First-principles data

r2SCAN+rVV10 gives Mo3SeS3 (space group R-3) an E_form of -0.8 eV per atom. r2SCAN+U predicts that monoclinic NiAuF4 (space group P2/m) has a net magnetic moment μ of 0.0 μB/atom.